Simulation summary

crystal; space group; case; method; average nearest-neighbor distance [Å]; film thickness t from the outermost nuclear positions [Å]; minimum distance between any two atoms [Å]
ZrTiSi2; Pmc21; (010) surface, 5.2 Å film; PBE; 2.525; 4.226; 2.402